Pd₃Sn (space group #194) by PBEsol => formation energy per atom -0.51 eV/atom